DFT results

compound; space group; case; theory; result
V₅S₄; I4/m, tetragonal; substitutional bromine on the sulfur site, 1 in 12; LDA; density of states within about 0.4 eV of the Fermi level 0.695 states/eV per atom
CaLa₂Pd₃; P4/mmm, tetragonal; -; LDA; density of states within about 0.4 eV of the Fermi level 0.659 states/eV per atom
ordered NbMo₀.₅W₀.₅Se₄; Pmm2, orthorhombic; -; r2SCAN+D3(BJ); "density of states within about 0.4 eV of the Fermi level 0.476 states/eV per atom; shear modulus (Hill average) 30.92 GPa; Young's modulus (Hill average) 76.85 GPa; energy of mixing from NbMoSe4 and NbWSe4 in the Pmma structure -0.120 meV/atom; Poisson's ratio (Hill average) 0.243"
Hf₃Fe₈Ga; Cm, monoclinic; -; PBEsol; "density of states within about 0.4 eV of the Fermi level 0.852 states/eV per atom; spin polarisation near the Fermi level -2.34 %; largest spin moment on one atom 1.766 μB"
Ta₂Se; -; neutral tantalum monovacancy (14-fold site) in a sheet, 54-atom cell; HSE06; density of states within about 0.4 eV of the Fermi level 0.436 states/eV per atom
ZrNbAlC; P6̄m2, hexagonal; neutral interstitial hydrogen, 32-atom cell; r2SCAN; density of states within about 0.4 eV of the Fermi level 0.328 states/eV per atom
Au4InBiSb2; I4/mmm; As substituting for Bi, 1 in 4; PBEsol; density of states within about 0.4 eV of the Fermi level 0.453 states/eV per atom
ZnC; P6₃/mmc, hexagonal; substitutional nickel on the zinc site, 25% Ni; r2SCAN; density of states within about 0.4 eV of the Fermi level 0.293 states/eV per atom
Sc₄RuCu₂Ga; R3̄m, rhombohedral; neutral gallium-on-scandium antisite (next to 4 Cu, 1 Ga, 3 Ru and 6 Sc), 32-atom cell; HISS; density of states within about 0.4 eV of the Fermi level 0.442 states/eV per atom
Hf2Ti2C3N; R-3m; neutral Ti vacancy, 32-atom cell; r2SCAN; density of states within about 0.4 eV of the Fermi level 0.194 states/eV per atom
CaMo₂Ge₂C; P4/mmm, tetragonal; neutral calcium-on-molybdenum antisite, 24-atom cell; LDA; density of states within about 0.4 eV of the Fermi level 0.482 states/eV per atom
ZrTi₃Nb₃; P2₁/m, monoclinic; -; PBEsol; "density of states within about 0.4 eV of the Fermi level 1.497 states/eV per atom; shear modulus (Hill average) 23.83 GPa; Young's modulus (Hill average) 67.34 GPa; Poisson's ratio (Hill average) 0.413; longitudinal speed of sound in a polycrystal 4.832 km/s; transverse speed of sound in a polycrystal 1.859 km/s"